Simulation summary

formula; symmetry; theory; calculated band gap [eV]
Hf5ZrFeSn2; Amm2, no. 38; vdW-DF3-opt1; 0.0